| Compound | Case | Functional | Remark | Result |
|---|---|---|---|---|
| bare α-Al2O3(0001) | ordered monolayer of the thiol C11H24OS (R-SH → RS* + H*, R = 11-hydroxyundecyl, H* on a surface anion), 3.41 molecules per nm², 2 per cell | BEEF-vdW on rev-vdW-DF2 geometries | not checked against measurements | energy of reaction per attached molecule starting from the unfunctionalised substrate and the gas (negative if downhill) -2.00 eV |
| HfO₂(1̄11) (monoclinic, clean surface) | ordered monolayer of the phosphonic acid C4H11O3P (R-PO(OH)2 → RPO3H* + H*, R = butyl, H* on a surface anion), areal density 2.29 nm⁻², 1-molecule supercell | optB88-vdW on rev-vdW-DF2 geometries | not checked against measurements; protons moved, so the layer isn't quite the equation's product | energy of reaction per attached molecule starting from the unfunctionalised substrate and the gas (negative if downhill) -4.10 eV |
| bare Cu(111) | ordered monolayer of the alkyne C20H38 (R-C≡CH → RCC* + ½ H2, R = octadecyl), 4.55 molecules per nm², 1 per cell | optB88-vdW on rev-vdW-DF2 geometries | not checked against measurements | energy of reaction per attached molecule starting from the unfunctionalised substrate and the gas (negative if downhill) -2.72 eV |
| clean Ru(0001) single-crystal surface | ordered monolayer of the carboxylic acid C13H10O2 (R-COOH → RCOO* + ½ H2, R = biphenyl-4-yl), areal density 4.54 nm⁻², 2-molecule supercell | rev-vdW-DF2 | not checked against measurements | energy of reaction per attached molecule starting from the unfunctionalised substrate and the gas (negative if downhill) -2.00 eV; area-normalised energy of reaction between the uncoated substrate and the vapour (negative when exothermic) -9.1 eV/nm²; work function of the surface without the monolayer 5.38 eV |
| clean Mo(110) single-crystal surface | ordered monolayer of the phosphonic acid C6H7O3P (R-PO(OH)2 → RPO3* + H2, R = phenyl), areal density 4.77 nm⁻², 2-molecule supercell | r2SCAN+rVV10 on rev-vdW-DF2 geometries | not checked against measurements | energy of reaction per attached molecule starting from the unfunctionalised substrate and the gas (negative if downhill) -3.52 eV; work function of the surface without the monolayer 4.76 eV |
| bare TiN(100) surface | ordered monolayer of the alkyne C6H10 (R-C≡CH → RCC* + ½ H2, R = butyl), areal density 3.74 nm⁻², 1-molecule supercell | r2SCAN+rVV10 on rev-vdW-DF2 geometries | not checked against measurements | energy of reaction per attached molecule starting from the unfunctionalised substrate and the gas (negative if downhill) -0.88 eV; work function of the surface without the monolayer 2.79 eV |
| bare W(110) | ordered monolayer of the phosphonic acid C12H27O3P (R-PO(OH)2 → RPO3* + H2, R = dodecyl), 3.54 molecules per nm², 1 per cell | r2SCAN+rVV10 on rev-vdW-DF2 geometries | not checked against measurements | energy of reaction per attached molecule starting from the unfunctionalised substrate and the gas (negative if downhill) -4.43 eV; work function of the surface without the monolayer 5.02 eV |
| bare Cu₂O(111) surface | ordered monolayer of the phosphonic acid C12H24F3O3P (R-PO(OH)2 → RPO3H* + H*, R = 12,12,12-trifluorododecyl, H* on a surface anion), areal density 3.23 nm⁻², 1-molecule supercell | optB88-vdW on rev-vdW-DF2 geometries | not checked against measurements; a non-stoichiometric surface may be more stable; includes a rearrangement of the surface | energy of reaction per attached molecule starting from the unfunctionalised substrate and the gas (negative if downhill) -3.67 eV |